| crystal | space group | system | method | net spin magnetic moment per cell [μ_B] | largest local magnetic moment (spin contribution) [μ_B] |
|---|---|---|---|---|---|
| M-YTaO₄ | - | gallium substituting for tantalum (Ga_Ta), 1 in 4 | MS1 | 2 | 0.628 |
| MnCr₂SnO₆ | No. 146 | iron substituting for manganese (Fe_Mn), 1 in 4 | GGA-PBEsol | 4.999 | 4.058 |
| K₂NaFeO₃ | No. 67 | nitrogen substituting for oxygen (N_O) (next to 1 Fe), 1 in 12 | r2SCAN+rVV10 | 1 | 3.652 |
| Ga₆AlP₅As₂ | No. 8 | neutral phosphorus vacancy (V_P) (site 5 of 5), 42-atom cell | r2SCAN+D3(BJ)-ATM | 1 | 0.155 |